Q: What does r²SCAN+rVV10 give for atomic O adsorbed on amorphous SiO2 with 4.1 F per nm² (coverage 0.69 per nm²) (remark: distant slab atoms move, so it may depend on the cell's size; one small patch, and a learned potential made the glass; the surface is metastable, as it has a lower form; a bond of the surface opens)?
A: The deformation energy of the surface is 3.56 eV, the interaction energy of the deformed adsorbate and surface is -5.16 eV, the nonlocal dispersion term of the adsorption energy is -0.09 eV, the zero-point energy change on adsorption is 0.10 eV and the highest harmonic wavenumber of the adsorbate is 1022 cm-1.